Q: What does DFT (r2SCAN) give for Sc2MgPt4Ga [R-3m]?
A: The colour CIELAB (L*) is 78, the colour CIELAB (a*) is 12, the colour CIELAB (b*) is 25 and the colour CIELAB (C*) is 28.

Q: What does DFT (r2SCAN) give for Rh3ZnGa2 [P4/mmm]?
A: The colour CIELAB (L*) is 75, the colour CIELAB (a*) is 0.00, the colour CIELAB (b*) is 0.00 and the colour CIELAB (C*) is 1.

Q: What does DFT (r2SCAN) give for Sc₂Ir₂GaAl₃ [Cm]?
A: The colour CIELAB (L*) is 78, the colour CIELAB (a*) is 0.00, the colour CIELAB (b*) is 7 and the colour CIELAB (C*) is 7.

Q: What does DFT (r2SCAN) give for La₂Ni₃Si [P6₃/mmc]?
A: The colour CIELAB (L*) is 81, the colour CIELAB (a*) is -1, the colour CIELAB (b*) is 1 and the colour CIELAB (C*) is 2.

Task: estimate the DFT (r2SCAN) result for FeNi₂ [Immm].
Answer: colour CIELAB (L*) 85, colour CIELAB (a*) 0.00, colour CIELAB (b*) 2 and colour CIELAB (C*) 2

Task: estimate the DFT (r2SCAN) result for YNiSiN [P4/nmm].
Answer: colour CIELAB (L*) 59, colour CIELAB (a*) -3, colour CIELAB (b*) -5 and colour CIELAB (C*) 6

Task: estimate the r2SCAN+rVV10 result for C16H8Br4I3S12 [P-1].
Answer: colour CIELAB (L*) 53, colour CIELAB (a*) -10, colour CIELAB (b*) 4 and colour CIELAB (C*) 11

Q: What does DFT (r2SCAN) give for Sc₃MgRu₂ [P4/mmm]?
A: The colour CIELAB (L*) is 74, the colour CIELAB (a*) is 1, the colour CIELAB (b*) is 2 and the colour CIELAB (C*) is 3.

Task: estimate the DFT (r2SCAN) result for Ba₂Zn₆Si₃ [P6̄2m].
Answer: colour CIELAB (L*) 79, colour CIELAB (a*) 2, colour CIELAB (b*) -4 and colour CIELAB (C*) 4

Q: What does DFT (r2SCAN) give for Ca₂Zn₃In [Fmmm]?
A: The colour CIELAB (L*) is 84, the colour CIELAB (a*) is 1, the colour CIELAB (b*) is 9 and the colour CIELAB (C*) is 9.

Task: estimate the r2SCAN+rVV10 result for Sr₂PdSb₃ [Pmm2].
Answer: colour CIELAB (L*) 74, colour CIELAB (a*) 1, colour CIELAB (b*) 2 and colour CIELAB (C*) 2

Q: What does DFT (r2SCAN) give for Sc₅Rh₆In [Cmmm]?
A: The colour CIELAB (L*) is 73, the colour CIELAB (a*) is 4, the colour CIELAB (b*) is 16 and the colour CIELAB (C*) is 17.